Simulation summary

1T-SnSe2 (P-3m1), sheet, 4 layers by r2SCAN+rVV10 => VBM depth below vacuum 6.2 eV
CsCaBr3 (P63/mmc, No. 194), (10-10) face, slab thickness = 20.0 Å by r2SCAN+D3(BJ) => VBM depth below vacuum 6.4 eV
Sn2S3Se (Pm, No. 6), sheet, 4 ML by HSE06 hybrid DFT => VBM depth below vacuum 6.9 eV
anatase HfO2, (110) face, slab thickness = 5.7 Å by HSE06@PBE => VBM depth below vacuum 8.0 eV
NaCl-type AgCl, (110) face, slab thickness = 15.4 Å by DFT (PBEsol) => VBM depth below vacuum 5.5 eV [experimental value: AgCl (Fm-3m): ionisation energy = 7.55 eV (UPS)]
Ga2AlAs2Sb (Imm2, No. 44), (010) face, slab thickness = 8.3 Å by LAK => VBM depth below vacuum 5.0 eV
MgZnO2 (P3m1, No. 156), (11-20) face, slab thickness = 8.2 Å by PBE+D3 => VBM depth below vacuum 5.5 eV
SnPbSeTe (P4/nmm), (100) surface, 4.4 Å film by LAK => VBM depth below vacuum 4.7 eV
γ-P3N5 (Imm2, No. 44), (100) face, slab thickness = 5.2 Å by WC => VBM depth below vacuum 5.4 eV
HfSeS (P3m1, No. 156), sheet, 2 ML by DFT-LDA => VBM depth below vacuum 5.9 eV
GeSiO4 (Pc, No. 7), (010) face, slab thickness = 15.3 Å by DFT (PBEsol) => VBM depth below vacuum 6.8 eV
wurtzite GaAs (P63mc, No. 186), (11-20) face, slab thickness = 6.0 Å by DFT (PBEsol) => VBM depth below vacuum 5.3 eV [experimental value: GaAs (F-43m): ionisation energy = 5.5 eV (photoemission threshold)]
KLi2PS4 (I-42m, No. 121), (100) face, slab thickness = 13.0 Å by DFT (PBE) => VBM depth below vacuum 5.8 eV
rhombohedral Al4C3 (R-3m, No. 166), (11-20) face, slab thickness = 5.0 Å by WC => VBM depth below vacuum 4.6 eV
9R-ZnS (R3m), (11-20) surface, 3.8 Å film by HSE06 hybrid DFT => VBM depth below vacuum 6.9 eV [experimental value: ZnS (phase not stated): ionisation energy = 7.6 eV]
2H-LiNbS2, (10-10) face, slab thickness = 5.8 Å by HSE06@PBE (remark: doubtful: the step to a band edge, which was taken from another method's bands, may not hold here) => VBM depth below vacuum 4.7 eV
HfZrO4 (I41/a), (110) surface, 7.1 Å film by HSE06@PBE => VBM depth below vacuum 7.0 eV
Sr2HfSnO6 (I4/m, No. 87), (100) face, slab thickness = 8.7 Å by HSE06 hybrid DFT => VBM depth below vacuum 7.0 eV
GeO2, (101) film, roughly 7 angstroms thick by DFT-LDA => VBM depth below vacuum 7.8 eV
K3AuGe4 (Pmmn), (100) surface, 9.9 Å film by r2SCAN meta-GGA => VBM depth below vacuum 2.9 eV
Bi2Sb2SeTe5 (Pm, No. 6), sheet, 1-layer slab by PBE+D3(BJ) (remark: doubtful) => VBM depth below vacuum 5.3 eV
orthorhombic ZnSb, (001) face, slab thickness = 12.1 Å by DFT (PBEsol) => VBM depth below vacuum 4.5 eV
alpha-cristobalite SiO2 (P41212), (100) surface, 10.2 Å film by DFT-LDA => VBM depth below vacuum 7.4 eV [experimental value: SiO2 (amorphous): ionisation energy = 9.4 eV]
GaAlAs2 (P3m1), (11-20) surface, 8.0 Å film by DFT-LDA => VBM depth below vacuum 5.5 eV
AlN, (11-20) face, slab thickness = 6.3 Å by HSE06@PBE => VBM depth below vacuum 6.7 eV [experimental value: AlN (P63mc): ionisation energy = 9.5 eV (air-exposed epitaxial film, unchanged after sputter and anneal, synchrotron ARUPS)]
MoAsF (R3m, No. 160), sheet, 2 ML by DFT-LDA (remark: doubtful) => VBM depth below vacuum 6.0 eV
Mg2Cd2HgTeSe4 (C2), (100) surface, 14.5 Å film by HSE06@PBE (remark: doubtful: the cells may differ in a second way, such as a distortion that only some of them made, so their differences needn't come from the stated change) => VBM depth below vacuum 6.2 eV
NaLuS2 (R-3m), (11-20) surface, 7.7 Å film by HSE06@PBE => VBM depth below vacuum 5.8 eV
Ga3AlP2As2 (R3m, No. 160), (11-20) face, slab thickness = 7.9 Å by DFT (PBEsol) => VBM depth below vacuum 5.3 eV
HgZnCl4, sheet by DFT (PBE) => VBM depth below vacuum 7.5 eV
NaBiS2 (Fdd2, No. 43), (010) face, slab thickness = 8.8 Å by HSE06@PBE => VBM depth below vacuum 5.4 eV
GeTe, (11-20) film, approximately 8 Å thick, with Pb on the outermost Ge sites by r2SCAN+rVV10 => VBM depth below vacuum 4.3 eV